First-principles data

## orthorhombic In1 Sb9 Sr11 [Iba2, No. 45]
r²SCAN+rVV10 results
average QTAIM atomic volume of Sr: 21.5 Å³
average QTAIM atomic volume of In: 27.1 Å³
average QTAIM atomic volume of Sb: 50.3 Å³